Ba2Bi2O2Se3 (space group C2/m, monoclinic) / PBEsol / θD from elastic constants: 206.7 K
BeMg4SSe4 (space group R3m, rhombohedral) / HSE06 / θD from elastic constants: 290.1 K
ordered Rb0.5Na0.25K0.25H (space group Cmmm, orthorhombic) / BEEF-vdW / θD from elastic constants: 218.0 K
Y4AsP2Se (space group P2/m, monoclinic) / BEEF-vdW / θD from elastic constants: 384.8 K
TiRuNi2 (space group P4/mmm) / HSE06 / θD from elastic constants: 483.4 K
CsCuSe (space group Cmcm, orthorhombic) / PBE0+SOC / θD from elastic constants: 120.8 K
SrCaMgAsBi (space group Cmc21) / PBEsol / θD from elastic constants: 230.5 K
In3GaNSb3 (space group R3m, rhombohedral) / PBEsol / θD from elastic constants: 188.6 K